DFT results

rev-vdW-DF2 run on WMoSTe3 (P3m1), Bi substituting for Mo, 1 in 4 finished: substitution energy = 3.4 eV
PET-OMat-S+D3(BJ) (machine-learned potential) run on WMoS2Se2 (P-6m2), Cr substituting for W, 1 in 4 finished: substitution energy = 0.2 eV